First-principles data

According to r²SCAN-D4/SMD//B3LYP-D4 with no outer waters, the aqueous conversion of [Ni(C2H8N2)(OH)(H2O)3]⁺ (octahedral, triplet, ligand bound by 2 amine N) to [Ni(C2H8N2)(OH)(H2O)]⁺ (square planar, singlet, ligand bound by 2 amine N) (balanced by liquid water; ligand, in any protonation state: ethylenediamine) (remark: not checked against measurements) has a standard Gibbs free energy change at 25 °C of 30.5 kJ mol⁻¹.

At the ωB97M-V/SMD//B3LYP-D4 with no outer waters level, the aqueous conversion of [Cu(H3SiO4)2(H2O)4] (octahedral, doublet, ligand bound by 2 O, protonated at O ×6) to [Cu(H3SiO4)2(H2O)3] (square pyramidal, doublet, ligand bound by 2 O, protonated at O ×6) (balanced by liquid water; ligand, in any protonation state: silicate) (remark: not checked against measurements) shows a standard Gibbs free energy change at 25 °C of -11.0 kJ mol⁻¹.

According to r²SCAN-D4/SMD//B3LYP-D4 with no outer waters, the aqueous conversion of [YF(OH)(H2O)6]⁺ (dodecahedral, singlet) to [YF(OH)(H2O)4]⁺ (octahedral, singlet) (H₂O(l) used to balance the equation) (remark: not checked against measurements) has a standard Gibbs free energy change at 25 °C of 5.0 kJ mol⁻¹.

At the LC-ωPBE-D3(BJ)/SMD//B3LYP-D4 with no outer waters level, the aqueous conversion of [CuF(OH)(H2O)3] (square pyramidal, doublet) to [CuF(OH)(H2O)2] (square planar, doublet) (H₂O(l) used to balance the equation) (remark: not checked against measurements) shows a standard Gibbs free energy change at 25 °C of -5.2 kJ mol⁻¹.